First-principles data

Q: What does r2SCAN+rVV10 give for BaPb3Te4 (Cmmm)?
A: The cell volume per atom is 36 Å³ per atom.

Task: estimate the Boltzmann equation in the hybrid HSE06 result for Hg3SeS2 (Imm2, #44) (temperature: 300, grain: 20).
Answer: mean phonon thermal conductivity at 300 K from Boltzmann transport with the HSE06 hybrid functional 1.01 W m⁻¹ K⁻¹, lattice thermal conductivity along the least conductive direction at 300 K (BTE, HSE06) 0.98 W m⁻¹ K⁻¹, κ_L,max/κ_L,min at 300 K (HSE06, BTE) 1.06, mode-averaged relative phonon linewidth ⟨Γ/ω⟩ (HSE06 + BTE, 300 K) 6.74 %, off-diagonal share of the lattice thermal conductivity at 300 K in an HSE06 BTE calculation 11.37 % and average lattice thermal conductivity at 300 K for a grain size of 20 nm (HSE06) 0.557 W m⁻¹ K⁻¹